Simulation summary

* ruthenium thermal ALD on the Ru(0001) surface by alternating RuOF4 and B2H6 pulses, doses: 10 Pa for 2 s then 100 Pa for 10 s, with 5 s purges: a mean-field microkinetic model on r2SCAN+rVV10//rev-vdW-DF2 (worse than guessing on published processes) (remark: this model missed its lab check; no growth of Ru, with solid B6O favoured; that may be false, as this functional puts deposition too far uphill; a gap in growth may be false, as a full layer can jam in the model) net Ru atom uptake per ALD cycle at 400 °C 0.00 atoms/nm²